tetragonal BiKO₅S (I4̄, #82) by DFT-r2SCAN => E_form -1.63 eV atom⁻¹
cubic Zn₃Zr(1 1 1) (Pm3̄m, #221) by DFT-r2SCAN => specific surface energy 1.48 J m⁻²
rhombohedral C₃ScTa₂ (R3m, #160) by DFT-r2SCAN => E_form -0.65 eV atom⁻¹
tetragonal N₄OSiThY₂ (I4/mcm, #140) by DFT-r2SCAN => magnetization M 0.00 μB/atom